First-principles data

Crystal & Space group & Case & Method & Result \\
\hline
rock-salt barium telluride & Fm-3m, No. 225 & - & PBEsol & calculated band gap 1.41 eV \\
tetragonal Ga2AlPAs2 & I-4m2, No. 119 & neutral vacancy on the gallium sublattice, +2% biaxial strain in the (001) plane of the ordered structure, 30-atom supercell & PBE & total spin moment per cell 0.975 μB; maximum site-projected spin moment 0.096 μB \\